According to PBEsol + Boltzmann transport with a constant mean free path, tetragonal ZnZr2 (space group I4/mmm, No. 139) (at the r2SCAN equilibrium geometry) (remark: not checked against measurements; the lattice has imaginary phonons at 295 K in one or more functionals) has an orbital contribution to the transverse MR ratio (3-axis avg., B·λ = 100 T·nm) of 0.82 %, an orbital contribution to the transverse MR ratio (3-axis avg., B·λ = 1000 T·nm) of 37 %, a longitudinal orbital magnetoresistance Δρ/ρ at Bℓ = 100 T nm, averaged over three axes of 0.45 % and a longitudinal orbital magnetoresistance Δρ/ρ at Bℓ = 1000 T nm, averaged over three axes of 18 %.
According to LAK + Boltzmann transport with a constant mean free path, L12 Rh3Nb (at the r2SCAN equilibrium geometry) (remark: not checked against measurements) has an orbital contribution to the transverse MR ratio (3-axis avg., B·λ = 100 T·nm) of 0.30 %, an orbital contribution to the transverse MR ratio (3-axis avg., B·λ = 1000 T·nm) of 20 %, a longitudinal orbital magnetoresistance Δρ/ρ at Bℓ = 100 T nm, averaged over three axes of 0.049 % and a longitudinal orbital magnetoresistance Δρ/ρ at Bℓ = 1000 T nm, averaged over three axes of 0.98 %.
At the r2SCAN + Boltzmann transport with a constant mean free path level, cubic AlScNi2 (space group Fm-3m, No. 225) (at the r2SCAN equilibrium geometry) (remark: not checked against measurements) shows an orbital contribution to the transverse MR ratio (3-axis avg., B·λ = 100 T·nm) of 0.78 %, an orbital contribution to the transverse MR ratio (3-axis avg., B·λ = 1000 T·nm) of 24 %, a longitudinal orbital magnetoresistance Δρ/ρ at Bℓ = 100 T nm, averaged over three axes of 0.21 % and a longitudinal orbital magnetoresistance Δρ/ρ at Bℓ = 1000 T nm, averaged over three axes of 4.4 %.
At the HSE06 + Boltzmann transport with a constant mean free path level, hexagonal Pt3Nb5O (space group P63/mcm, No. 193) (at the r2SCAN equilibrium geometry) (remark: not checked against measurements) shows an orbital contribution to the transverse MR ratio (3-axis avg., B·λ = 100 T·nm) of 5.8 %, an orbital contribution to the transverse MR ratio (3-axis avg., B·λ = 1000 T·nm) of 120 %, a longitudinal orbital magnetoresistance Δρ/ρ at Bℓ = 100 T nm, averaged over three axes of 2.9 % and a longitudinal orbital magnetoresistance Δρ/ρ at Bℓ = 1000 T nm, averaged over three axes of 41 %.
At the HSE06 + Boltzmann transport with a constant mean free path level, Os3Sn7 (space group Im-3m) (r2SCAN structure) (remark: not checked against measurements) shows an orbital contribution to the transverse MR ratio (3-axis avg., B·λ = 100 T·nm) of 4.6 %, an orbital contribution to the transverse MR ratio (3-axis avg., B·λ = 1000 T·nm) of 120 %, a longitudinal orbital magnetoresistance Δρ/ρ at Bℓ = 100 T nm, averaged over three axes of 2.9 % and a longitudinal orbital magnetoresistance Δρ/ρ at Bℓ = 1000 T nm, averaged over three axes of 46 %.
At the HSE06 + Boltzmann transport with a constant mean free path level, tetragonal Ta2Si (space group I4/mcm, No. 140) (at the r2SCAN equilibrium geometry) (remark: not checked against measurements) shows an orbital contribution to the transverse MR ratio (3-axis avg., B·λ = 100 T·nm) of 2.2 %, an orbital contribution to the transverse MR ratio (3-axis avg., B·λ = 1000 T·nm) of 58 %, a longitudinal orbital magnetoresistance Δρ/ρ at Bℓ = 100 T nm, averaged over three axes of 1.2 % and a longitudinal orbital magnetoresistance Δρ/ρ at Bℓ = 1000 T nm, averaged over three axes of 20 %.
At the PBEsol + Boltzmann transport with a constant mean free path level, L12 ZrPt3 (space group Pm-3m) (r2SCAN structure) (remark: not checked against measurements) shows an orbital contribution to the transverse MR ratio (3-axis avg., B·λ = 100 T·nm) of 1.2 %, an orbital contribution to the transverse MR ratio (3-axis avg., B·λ = 1000 T·nm) of 71 %, a longitudinal orbital magnetoresistance Δρ/ρ at Bℓ = 100 T nm, averaged over three axes of 0.062 % and a longitudinal orbital magnetoresistance Δρ/ρ at Bℓ = 1000 T nm, averaged over three axes of 0.72 %.
According to PBEsol + Boltzmann transport with a constant mean free path, cubic perovskite BaNbO3 (space group Pm-3m) (r2SCAN structure) (remark: not checked against measurements) has an orbital contribution to the transverse MR ratio (3-axis avg., B·λ = 100 T·nm) of 0.38 %, an orbital contribution to the transverse MR ratio (3-axis avg., B·λ = 1000 T·nm) of 13 %, a longitudinal orbital magnetoresistance Δρ/ρ at Bℓ = 100 T nm, averaged over three axes of 0.14 % and a longitudinal orbital magnetoresistance Δρ/ρ at Bℓ = 1000 T nm, averaged over three axes of 2.0 %.
According to HSE06 + Boltzmann transport with a constant mean free path, orthorhombic Os8Y3B6 (space group Fmmm, No. 69) (r2SCAN-optimized geometry with lattice parameters a < b < c) (remark: not checked against measurements) has an orbital contribution to the transverse MR ratio (3-axis avg., B·λ = 100 T·nm) of 2.6 %, an orbital contribution to the transverse MR ratio (3-axis avg., B·λ = 1000 T·nm) of 61 %, a longitudinal orbital magnetoresistance Δρ/ρ at Bℓ = 100 T nm, averaged over three axes of 1.2 % and a longitudinal orbital magnetoresistance Δρ/ρ at Bℓ = 1000 T nm, averaged over three axes of 22 %.
At the r2SCAN+SOC + Boltzmann transport with a constant mean free path level, Ni2Ta9S6 (space group P-62m) (r2SCAN structure) (remark: not checked against measurements) shows an orbital contribution to the transverse MR ratio (3-axis avg., B·λ = 100 T·nm) of 3.8 %, an orbital contribution to the transverse MR ratio (3-axis avg., B·λ = 1000 T·nm) of 64 %, a longitudinal orbital magnetoresistance Δρ/ρ at Bℓ = 100 T nm, averaged over three axes of 1.6 % and a longitudinal orbital magnetoresistance Δρ/ρ at Bℓ = 1000 T nm, averaged over three axes of 16 %.
According to PBEsol + Boltzmann transport with a constant mean free path, hexagonal NiHf5Sb3 (space group P63/mcm, No. 193) (at the r2SCAN equilibrium geometry) (remark: not checked against measurements) has an orbital contribution to the transverse MR ratio (3-axis avg., B·λ = 100 T·nm) of 3.7 %, an orbital contribution to the transverse MR ratio (3-axis avg., B·λ = 1000 T·nm) of 94 %, a longitudinal orbital magnetoresistance Δρ/ρ at Bℓ = 100 T nm, averaged over three axes of 1.8 % and a longitudinal orbital magnetoresistance Δρ/ρ at Bℓ = 1000 T nm, averaged over three axes of 26 %.
According to PBEsol + Boltzmann transport with a constant mean free path, CsCl-type AuY (at the r2SCAN equilibrium geometry) (remark: not checked against measurements) has an orbital contribution to the transverse MR ratio (3-axis avg., B·λ = 100 T·nm) of 0.60 %, an orbital contribution to the transverse MR ratio (3-axis avg., B·λ = 1000 T·nm) of 20 %, a longitudinal orbital magnetoresistance Δρ/ρ at Bℓ = 100 T nm, averaged over three axes of 0.21 % and a longitudinal orbital magnetoresistance Δρ/ρ at Bℓ = 1000 T nm, averaged over three axes of 4.7 %.
According to PBEsol + Boltzmann transport with a constant mean free path, Li2PtSb (space group F-43m) (r2SCAN structure) (remark: not checked against measurements) has an orbital contribution to the transverse MR ratio (3-axis avg., B·λ = 100 T·nm) of 0.58 %, an orbital contribution to the transverse MR ratio (3-axis avg., B·λ = 1000 T·nm) of 19 %, a longitudinal orbital magnetoresistance Δρ/ρ at Bℓ = 100 T nm, averaged over three axes of 0.61 % and a longitudinal orbital magnetoresistance Δρ/ρ at Bℓ = 1000 T nm, averaged over three axes of 17 %.
At the HSE06 + Boltzmann transport with a constant mean free path level, Zr5Sn3B (space group P63/mcm) (r2SCAN structure) (remark: not checked against measurements) shows an orbital contribution to the transverse MR ratio (3-axis avg., B·λ = 100 T·nm) of 4.1 %, an orbital contribution to the transverse MR ratio (3-axis avg., B·λ = 1000 T·nm) of 67 %, a longitudinal orbital magnetoresistance Δρ/ρ at Bℓ = 100 T nm, averaged over three axes of 1.8 % and a longitudinal orbital magnetoresistance Δρ/ρ at Bℓ = 1000 T nm, averaged over three axes of 20 %.
At the r2SCAN + Boltzmann transport with a constant mean free path level, hexagonal PbHgCa (space group P63/mmc, No. 194) (at the r2SCAN equilibrium geometry) (remark: not checked against measurements) shows an orbital contribution to the transverse MR ratio (3-axis avg., B·λ = 100 T·nm) of 2.7 %, an orbital contribution to the transverse MR ratio (3-axis avg., B·λ = 1000 T·nm) of 56 %, a longitudinal orbital magnetoresistance Δρ/ρ at Bℓ = 100 T nm, averaged over three axes of 0.67 % and a longitudinal orbital magnetoresistance Δρ/ρ at Bℓ = 1000 T nm, averaged over three axes of 10 %.
At the LAK + Boltzmann transport with a constant mean free path level, orthorhombic Ni5Sc9Ge8 (space group Immm, No. 71) (r2SCAN-optimized geometry with lattice parameters a < b < c) (remark: not checked against measurements) shows an orbital contribution to the transverse MR ratio (3-axis avg., B·λ = 100 T·nm) of 2.2 %, an orbital contribution to the transverse MR ratio (3-axis avg., B·λ = 1000 T·nm) of 63 %, a longitudinal orbital magnetoresistance Δρ/ρ at Bℓ = 100 T nm, averaged over three axes of 0.96 % and a longitudinal orbital magnetoresistance Δρ/ρ at Bℓ = 1000 T nm, averaged over three axes of 20 %.
At the HSE06 + Boltzmann transport with a constant mean free path level, tetragonal Ga3Re (space group P42/mnm, No. 136) (at the r2SCAN equilibrium geometry) (remark: not checked against measurements) shows an orbital contribution to the transverse MR ratio (3-axis avg., B·λ = 100 T·nm) of 1.8 %, an orbital contribution to the transverse MR ratio (3-axis avg., B·λ = 1000 T·nm) of 49 %, a longitudinal orbital magnetoresistance Δρ/ρ at Bℓ = 100 T nm, averaged over three axes of 0.98 % and a longitudinal orbital magnetoresistance Δρ/ρ at Bℓ = 1000 T nm, averaged over three axes of 24 %.
According to PBEsol + Boltzmann transport with a constant mean free path, cubic Zn7Ru9Sb8 (space group Fm-3m, No. 225) (at the r2SCAN equilibrium geometry) (remark: not checked against measurements) has an orbital contribution to the transverse MR ratio (3-axis avg., B·λ = 100 T·nm) of 2.4 %, an orbital contribution to the transverse MR ratio (3-axis avg., B·λ = 1000 T·nm) of 74 %, a longitudinal orbital magnetoresistance Δρ/ρ at Bℓ = 100 T nm, averaged over three axes of 1.6 % and a longitudinal orbital magnetoresistance Δρ/ρ at Bℓ = 1000 T nm, averaged over three axes of 30 %.
At the HSE06 + Boltzmann transport with a constant mean free path level, tetragonal Ag4Lu (space group I4/m, No. 87) (at the r2SCAN equilibrium geometry) (remark: not checked against measurements) shows an orbital contribution to the transverse MR ratio (3-axis avg., B·λ = 100 T·nm) of 1.1 %, an orbital contribution to the transverse MR ratio (3-axis avg., B·λ = 1000 T·nm) of 31 %, a longitudinal orbital magnetoresistance Δρ/ρ at Bℓ = 100 T nm, averaged over three axes of 0.69 % and a longitudinal orbital magnetoresistance Δρ/ρ at Bℓ = 1000 T nm, averaged over three axes of 18 %.
At the HSE06 + Boltzmann transport with a constant mean free path level, orthorhombic PtLuSi (space group Pnma, No. 62) (r2SCAN-optimized geometry with lattice parameters b < a < c) (remark: not checked against measurements) shows an orbital contribution to the transverse MR ratio (3-axis avg., B·λ = 100 T·nm) of 2.3 %, an orbital contribution to the transverse MR ratio (3-axis avg., B·λ = 1000 T·nm) of 45 %, a longitudinal orbital magnetoresistance Δρ/ρ at Bℓ = 100 T nm, averaged over three axes of 1.4 % and a longitudinal orbital magnetoresistance Δρ/ρ at Bℓ = 1000 T nm, averaged over three axes of 25 %.
At the r2SCAN+SOC + Boltzmann transport with a constant mean free path level, tetragonal Sn2ZnY (space group P4/nmm, No. 129) (at the r2SCAN equilibrium geometry) (remark: not checked against measurements) shows an orbital contribution to the transverse MR ratio (3-axis avg., B·λ = 100 T·nm) of 2.6 %, an orbital contribution to the transverse MR ratio (3-axis avg., B·λ = 1000 T·nm) of 66 %, a longitudinal orbital magnetoresistance Δρ/ρ at Bℓ = 100 T nm, averaged over three axes of 1.6 % and a longitudinal orbital magnetoresistance Δρ/ρ at Bℓ = 1000 T nm, averaged over three axes of 35 %.
At the PBEsol + Boltzmann transport with a constant mean free path level, tetragonal Zn2CaSi2 (space group I4/mmm, No. 139) (at the r2SCAN equilibrium geometry) (remark: not checked against measurements) shows an orbital contribution to the transverse MR ratio (3-axis avg., B·λ = 100 T·nm) of 3.1 %, an orbital contribution to the transverse MR ratio (3-axis avg., B·λ = 1000 T·nm) of 78 %, a longitudinal orbital magnetoresistance Δρ/ρ at Bℓ = 100 T nm, averaged over three axes of 1.5 % and a longitudinal orbital magnetoresistance Δρ/ρ at Bℓ = 1000 T nm, averaged over three axes of 22 %.
According to r2SCAN+SOC + Boltzmann transport with a constant mean free path, rhombohedral Rh3Y2Ge (space group R-3m, No. 166) (at the r2SCAN equilibrium geometry) (remark: not checked against measurements) has an orbital contribution to the transverse MR ratio (3-axis avg., B·λ = 100 T·nm) of 0.68 %, an orbital contribution to the transverse MR ratio (3-axis avg., B·λ = 1000 T·nm) of 25 %, a longitudinal orbital magnetoresistance Δρ/ρ at Bℓ = 100 T nm, averaged over three axes of 0.43 % and a longitudinal orbital magnetoresistance Δρ/ρ at Bℓ = 1000 T nm, averaged over three axes of 19 %.
At the PBEsol + Boltzmann transport with a constant mean free path level, ZrNiAl (space group P-62m) (r2SCAN structure) (remark: not checked against measurements) shows an orbital contribution to the transverse MR ratio (3-axis avg., B·λ = 100 T·nm) of 0.75 %, an orbital contribution to the transverse MR ratio (3-axis avg., B·λ = 1000 T·nm) of 25 %, a longitudinal orbital magnetoresistance Δρ/ρ at Bℓ = 100 T nm, averaged over three axes of 0.32 % and a longitudinal orbital magnetoresistance Δρ/ρ at Bℓ = 1000 T nm, averaged over three axes of 13 %.